Computed values

Sr4Ta2PN5 in P1, middle pair
functional: PBEsol
computed widest gap near the Fermi level: 1.589 eV
computed gap between filled and empty levels: 1.589 eV